## clean (110) facet of W, reaction Hf(MeCp)2Me(OMe) → C14H19HfO* + H* (by C-H scission; Hf(MeCp)2Me(OMe) = methoxo(methyl)bis(methylcyclopentadienyl)hafnium) at a full inhibitor layer of butanethiol (bound by BuSH → C4H9S* + ½ H2; 6.1 per nm²), less one molecule per cell,, 10 Pa gas pressure, 1.48 nm² cell
transition-state theory on rev-vdW-DF2//r²SCAN+rVV10 results
remark: not checked against measurements; an unconfirmed saddle; assumes that the H is carried off; the reference layer relaxed to a lower form; with estimated vibrations
log10(net TOF / s⁻¹) at 150 °C, without competing reactions: -22.4
log10(net TOF / s⁻¹) at 250 °C, without competing reactions: -18.9
log10(net TOF / s⁻¹) at 350 °C, without competing reactions: -16.6

## bare Co(0001), reaction C2H5O* → C2H5* + O* at a full inhibitor layer of ethanol (bound by EtOH → C2H5O* + ½ H2; 5.4 per nm²), 1.47 nm² cell
transition-state theory on r²SCAN+rVV10 results
remark: this method missed its lab check on layers' densities and losses; the loss may only thin the layer; the product can fall back, so it assumes a further step that takes 1 s; the products may lie far above their lowest places; with estimated vibrations
log10(net TOF / s⁻¹) at 150 °C, without competing reactions: -3.2
log10(net TOF / s⁻¹) at 250 °C, without competing reactions: -2.0
log10(net TOF / s⁻¹) at 350 °C, without competing reactions: -1.7
log10(net TOF / s⁻¹) at 450 °C, without competing reactions: -1.5

## amorphous Si3N4 with 4.3 NH2 and 4.3 NH per nm², carrying the product of N-H* + MoCp2H2 → N-MoH2(C5H5)* + CpH, reaction MoH2(C5H5)* + H2 → MoH3* + CpH, 10 Pa gas pressure, 1.16 nm² cell
transition-state theory on optB88-vdW//r²SCAN+rVV10 results
remark: not checked against measurements; a lower path may exist; includes a rearrangement of the surface; its edge-sharing tetrahedra may be unusually reactive; one patch of a glass that a learned potential made; the product can fall back, so it assumes a further step that takes 1 s; the slab has a lower form; with estimated vibrations
log10(net TOF / s⁻¹) at 150 °C, without competing reactions: -17.1
log10(net TOF / s⁻¹) at 250 °C, without competing reactions: -16.1
log10(net TOF / s⁻¹) at 350 °C, without competing reactions: -14.1
log10(net TOF / s⁻¹) at 450 °C, without competing reactions: -11.3

## MoOCl4-reacted amorphous WO3 (4.1 OH/nm², tungsten native-oxide model), i.e. after O-H* + MoOCl4 → O-MoOCl3* + HCl, reaction MoOCl3* + H2 → MoHOCl2* + HCl, 10 Pa gas pressure, 1.46 nm² cell
transition-state theory on r²SCAN+rVV10 results
remark: not checked against measurements; one patch of a glass that a learned potential made; the precursor's own reaction is doubtful; the reference surface relaxed to a lower form
log10(net TOF / s⁻¹) at 150 °C, without competing reactions: -12.3
log10(net TOF / s⁻¹) at 250 °C, without competing reactions: -9.5
log10(net TOF / s⁻¹) at 350 °C, without competing reactions: -7.6
log10(net TOF / s⁻¹) at 450 °C, without competing reactions: -6.2

## CoSi2(111) (bare, Si-Co-Si termination), reaction Hf(NMe2)4 → Hf(NMe2)3* + NMe2* (Hf(NMe2)4 = tetrakis(dimethylamido)hafnium) at a full inhibitor layer of butanethiol (bound by BuSH → C4H9S* + H*; 3.6 per nm²), less one molecule per cell,, 10 Pa gas pressure, 1.10 nm² cell
transition-state theory on r²SCAN+rVV10 results
remark: not checked against measurements; an unconfirmed saddle; the product can fall back, so it assumes a further step that takes 1 s; with estimated vibrations
log10(net TOF / s⁻¹) at 150 °C, without competing reactions: -24.2
log10(net TOF / s⁻¹) at 250 °C, without competing reactions: -23.6
log10(net TOF / s⁻¹) at 350 °C, without competing reactions: -23.2

## bare (100) face of TiN, reaction Co(CO)3(NO) → Co(CO)3* + NO* at a full inhibitor layer of butanethiol (bound by BuSH → C4H9S* + ½ H2; 5.6 per nm²), 10 Pa gas pressure, 1.78 nm² cell
transition-state theory on rev-vdW-DF2//r²SCAN+rVV10 results
remark: not checked against measurements; from a constrained structure, not a true saddle; its electronic state is in doubt; other bonds change too; the inhibitors move aside, over an unknown barrier; the product can fall back, so it assumes a further step that takes 1 s; the reference layer relaxed to a lower form; the top is only an upper limit; the top may be a constrained point on the way into the layer; with estimated vibrations
log10(net TOF / s⁻¹) at 150 °C, without competing reactions: -46.2
log10(net TOF / s⁻¹) at 250 °C, without competing reactions: -40.3
log10(net TOF / s⁻¹) at 350 °C, without competing reactions: -36.3

## clean (111) facet of Rh, reaction [C6H6N]* + HfCl4 → Cl* + [C6H6N]HfCl3 at a full inhibitor layer of aniline (bound by aniline → C6H6N* + ½ H2; 3.0 per nm²), 10 Pa gas pressure, 0.99 nm² cell
transition-state theory on rev-vdW-DF2//r²SCAN+rVV10 results
remark: not checked against measurements; from a constrained structure, not a true saddle; its electronic state is in doubt; r2SCAN+rVV10's magnetism here may be an artefact; the separated products may be too high; with estimated vibrations
log10(net TOF / s⁻¹) at 150 °C, without competing reactions: 3.7
log10(net TOF / s⁻¹) at 250 °C, without competing reactions: 3.7
log10(net TOF / s⁻¹) at 350 °C, without competing reactions: 3.4

## amorphous SiO2 surface with an OH density of 4.1 nm⁻², reaction O-[C3H9Si]* + Ta(NtBu)(NMe2)3 → O-Ta(NtBu)(NMe2)2* + [C3H9Si]NMe2 (Ta(NtBu)(NMe2)3 = (tert-butylimido)tris(dimethylamido)tantalum) at a full inhibitor layer of (dimethylamino)trimethylsilane (bound by SiMe3(NMe2) + H* → SiC3H9* + C2H7N; 2.8 per nm²), less one molecule per cell,, 10 Pa gas pressure, 1.45 nm² cell
transition-state theory on HSE06-D3(BJ)//r²SCAN+rVV10 results
remark: not checked against measurements; from a constrained structure, not a true saddle; one patch of a glass that a learned potential made; the slab has a lower form; the true top may be higher; with estimated vibrations
log10(net TOF / s⁻¹) at 150 °C, without competing reactions: -16.2
log10(net TOF / s⁻¹) at 250 °C, without competing reactions: -13.9
log10(net TOF / s⁻¹) at 350 °C, without competing reactions: -12.2

## clean (111) facet of Cu, reaction [C4H9S]* + TiI4 → I* + [C4H9S]TiI3 at a full inhibitor layer of butanethiol (bound by BuSH → C4H9S* + ½ H2; 6.1 per nm²), 10 Pa gas pressure, 1.48 nm² cell
transition-state theory on r²SCAN+rVV10 results
remark: not checked against measurements; a higher saddle may lie on the way; an inhibitor lifts off the surface, over an unknown barrier; from a constrained structure, not a true saddle; includes a rearrangement of the surface; the separated products may be too high; the top may be a constrained point on the way into the layer; with estimated vibrations
log10(net TOF / s⁻¹) at 250 °C, without competing reactions: -21.0
log10(net TOF / s⁻¹) at 400 °C, without competing reactions: -16.5
log10(net TOF / s⁻¹) at 550 °C, without competing reactions: -13.5

## Si(100)-(2×1), with one NH2 and one H on each dimer, and every NH2 on the same side of the row, reaction [C4H9S]* + MoCl5 → Cl* + [C4H9S]MoCl4 at a full inhibitor layer of butanethiol (bound by BuSH + NH2* → C4H9S* + NH3; 3.4 per nm²), less one molecule per cell,, 1.18 nm² cell, gas at 10 Pa
transition-state theory on HSE06-D3(BJ)//r²SCAN+rVV10 results
remark: not checked against measurements; an unconfirmed saddle; its electronic state is in doubt; with estimated vibrations
log10(net TOF / s⁻¹) at 250 °C, without competing reactions: 0.3
log10(net TOF / s⁻¹) at 400 °C, without competing reactions: 0.1
log10(net TOF / s⁻¹) at 550 °C, without competing reactions: 0.0

## amorphous HfO2 surface with an OH density of 6.7 nm⁻², reaction [C2H2N3]* + HfCp(NMe2)3 → NMe2* + [C2H2N3]Hf(C5H5)(NMe2)2* (HfCp(NMe2)3 = (cyclopentadienyl)tris(dimethylamido)hafnium) at a full inhibitor layer of 1,2,4-triazole (bound by triazole + OH* → C2H2N3* + H2O; 4.2 per nm²), 10 Pa gas pressure, 1.19 nm² cell
transition-state theory on ωB97M-V//r²SCAN+rVV10 results
remark: not checked against measurements; an unconfirmed saddle; one patch of a glass that a learned potential made; the product can fall back, so it assumes a further step that takes 1 s; with estimated vibrations
log10(net TOF / s⁻¹) at 150 °C, without competing reactions: -18.0
log10(net TOF / s⁻¹) at 250 °C, without competing reactions: -15.9
log10(net TOF / s⁻¹) at 350 °C, without competing reactions: -15.4

## Si-OH/Ge-H-terminated Si0.5Ge0.5(100), every dimer having OH on its Si and H on its Ge, on alternate sides of the row, reaction O-H* + HfCl4 → O-HfCl3* + HCl at a full inhibitor layer of (dimethylamino)trimethylsilane (bound by SiMe3(NMe2) + H* → SiC3H9* + C2H7N; 3.3 per nm²), less one molecule per cell,, 10 Pa gas pressure, 1.22 nm² cell
transition-state theory on r²SCAN+rVV10 results
remark: not checked against measurements; one random arrangement of the alloy; with estimated vibrations
log10(net TOF / s⁻¹) at 150 °C, without competing reactions: 2.6
log10(net TOF / s⁻¹) at 250 °C, without competing reactions: 2.0
log10(net TOF / s⁻¹) at 350 °C, without competing reactions: 1.6

## bare cubic TaN(100), distorted, reaction HfCl4 → HfCl3* + Cl* at a full inhibitor layer of aniline (bound by aniline → C6H6N* + ½ H2; 3.9 per nm²), less one molecule per cell,, 1.54 nm² cell, gas at 10 Pa
transition-state theory on r²SCAN+rVV10 results
remark: not checked against measurements; its electronic state is in doubt; the ideal slab's distortion is peculiar to this cell; the product can fall back, so it assumes a further step that takes 1 s; with estimated vibrations
log10(net TOF / s⁻¹) at 150 °C, without competing reactions: -0.3
log10(net TOF / s⁻¹) at 250 °C, without competing reactions: -0.3
log10(net TOF / s⁻¹) at 350 °C, without competing reactions: -0.2

## bare C54-TiSi2(001), reaction C2H5O* + H2 → EtOH + H* at a full inhibitor layer of ethanol (bound by EtOH → C2H5O* + H*; 5.1 per nm²), 1.57 nm² cell, gas at 10 Pa
transition-state theory on rev-vdW-DF2//r²SCAN+rVV10 results
remark: r2SCAN+rVV10 missed its lab check on layers' densities and losses; other bonds change too; the loss may only thin the layer; the reference surface relaxed to a lower form; the slab has a lower form; the surface rearranged as it relaxed
log10(net TOF / s⁻¹) at 150 °C, without competing reactions: -10.9
log10(net TOF / s⁻¹) at 250 °C, without competing reactions: -7.5
log10(net TOF / s⁻¹) at 350 °C, without competing reactions: -5.3
log10(net TOF / s⁻¹) at 450 °C, without competing reactions: -3.8

## bare (100) face of TiC, reaction RuO4 → RuO3* + O*, 10 Pa gas pressure, 1.21 nm² cell
transition-state theory on r²SCAN+rVV10 results
remark: this method missed its lab check on sticking probabilities; a structure isn't fully relaxed; with estimated vibrations
log10(net TOF / s⁻¹) at 150 °C, without competing reactions: 0.4
log10(net TOF / s⁻¹) at 250 °C, without competing reactions: 2.8
log10(net TOF / s⁻¹) at 350 °C, without competing reactions: 4.0
log10(net TOF / s⁻¹) at 450 °C, without competing reactions: 4.2

## wurtzite CoO(0001) with 5.7 bridging OH per nm² (a model of cobalt's native oxide), reaction HfCl4 → HfCl3* + Cl* at a full inhibitor layer of 3-hexyne (bound by hexyne + H* → C6H11*; 2.8 per nm²), less one molecule per cell,, 1.40 nm² cell, gas at 10 Pa
transition-state theory on optB88-vdW//r²SCAN+rVV10 results
remark: not checked against measurements; the product can fall back, so it assumes a further step that takes 1 s; this method nearly closes the oxide's gap; with estimated vibrations
log10(net TOF / s⁻¹) at 150 °C, without competing reactions: -0.8
log10(net TOF / s⁻¹) at 250 °C, without competing reactions: -0.5
log10(net TOF / s⁻¹) at 350 °C, without competing reactions: -0.2